[ωB97M-V/SMD//B3LYP-D4 with 12 explicit outer waters plus a DLPNO-CCSD(T) correction found without them] aqueous-phase deprotonation [Co(C2H3N3)(H2O)5]³⁺ → [Co(C2H3N3)(OH)(H2O)4]²⁺ + H⁺, ligand, in any protonation state: 1,2,4-triazole (remark: the same calculation in ωB97M-V/SMD missed its lab check; the method's mean absolute error on like measurements is 1.9 log units): pKa (25 °C) = 1.7
[ωB97M-V/SMD//B3LYP-D4 with no outer waters and a literature proton hydration energy] aqueous-phase deprotonation [Ru(NH3)(H2O)5]³⁺ → [Ru(NH3)(OH)(H2O)4]²⁺ + H⁺ (remark: this method missed its lab check; the method's mean absolute error on like measurements is 4.1 log units): pKa (25 °C) = -6.8, standard Gibbs free energy of reaction at 25 °C = -38.6 kJ mol⁻¹
[DLPNO-CCSD(T)/CBS//B3LYP-D4 plus ωB97M-V/SMD solvation with no outer waters and a literature proton hydration energy] the aqueous equilibrium [VO2(H2O)4]⁺ ⇌ [VO(OH)3] + 2 H2O + H⁺ (remark: the same calculation in ωB97M-V/SMD missed its lab check; the method's mean absolute error on like measurements is 4.4 log units; a large T1 diagnostic): pKa (25 °C) = -0.1
[DLPNO-CCSD(T)/CBS//B3LYP-D4 plus ωB97M-V/SMD solvation with no outer waters and a literature proton hydration energy] aqueous equilibrium [Cu(SO4)(H2O)3]⁻ ⇌ [Cu(SO4)(OH)]²⁻ + 2 H2O + H⁺, ligand, in any protonation state: sulfate (remark: the same calculation in ωB97M-V/SMD missed its lab check; the method's mean absolute error on like measurements is 4.4 log units): pKa (25 °C) = 4.4